formula & symmetry & case & method & remark & result \\
\hline
orthorhombic ordered In$_{0.5}$Al$_{0.5}$P$_{0.5}$As$_{0.5}$ & Pmm2 & -3.6% biaxial strain parallel to (010), zero out-of-plane strain & r2SCAN & - & strain energy per atom 36.72 meV per atom; mean in-plane stress (negative in compression) -7.230 GPa \\
tetragonal La$_4$Al$_2$O & I4/mmm & cell parameters taken from La$_4$Ga$_2$O & r2SCAN & - & electronic density of states near the Fermi level (within about 0.2 eV) 0.716 states/eV per atom \\
tetragonal WSiO$_4$ & I4$_1$md & - & HSE06 & - & cell volume per atom 9.3 Å³ per atom \\
Sc3NiCu2 & P4/mmm & on the lattice of Sc3NiZn2 & HSE03 & - & calculated energy gap 0.00 eV \\
TaNbN2 & Fmmm & - & MS0 & - & ΔH$_f$ -0.65 eV/atom \\
tetragonal CsKTe & P4$_2$/mmc & - & SG4 & - & ΔH$_f$ -0.91 eV/atom \\
rhombohedral TaW$_6$ & R$\bar{3}$m & - & MACE-MPA-0 (machine-learned potential) & - & min. optical phonon freq. at Γ (imag. as negative) 134.3 cm-1 \\
MgZnSe2 & R-3m & - & HSE06 & doubtful & directionally averaged hole effective mass (harmonic mean) 0.522 m_e \\
tetragonal LiBa$_4$CuC$_2$O$_{10}$ & I$\bar{4}$2m & - & HSE06 & without LO-TO splitting & highest phonon wavenumber at q = 0 (without LO–TO splitting) 1500 cm-1 \\
trigonal Ba$_3$STe$_2$ & P$\bar{3}$m1 & - & LDA & - & ΔH$_f$ -1.92 eV/atom \\
trigonal RbHgBiF$_6$ & P312 & - & mBEEF & - & ΔH$_f$ -2.29 eV/atom \\
tetragonal PtNiCu$_2$ & P4/mmm & - & PBEsol & - & min. optical phonon freq. at Γ (imag. as negative) 141.5 cm-1; basal-plane resistivity due to electron-phonon scattering at 300 K 6.379 uOhm cm; phonon contribution to the c-axis resistivity at 300 K 7.183 uOhm cm; electron-phonon interaction constant lambda 0.217; electronic mean free path ℓ at 300 K 12.82 nm \\
hexagonal TaSiC$_2$ & P6$_3$mc & - & r2SCAN & - & crystal density 7.859 g cm⁻³; avg. NN distance r$_{NN}$ 1.961 Å; lattice parameter a 3.218 Å; length of lattice vector c 10.98 Å; average distance from the Ta site to its 4 nearest neighbors 2.079 Å \\
monoclinic ordered AgBTe$_{0.5}$SSe$_{0.5}$ & C2 & (001)-plane biaxial strain: +1.2% & r2SCAN & - & strain energy per atom 1.712 meV per atom; mean in-plane stress (negative in compression) 1.219 GPa \\
tetragonal Mg$_4$AuSn & I422 & - & HSE06 & - & min. optical phonon freq. at Γ (imag. as negative) 64.08 cm-1 \\
rhombohedral CrB$_3$ & R$\bar{3}$m & - & TM & doubtful: the average over energy may be far from the value at the Fermi level itself, and can even change the other way & electronic density of states near the Fermi level (within about 0.2 eV) 0.163 states/eV per atom \\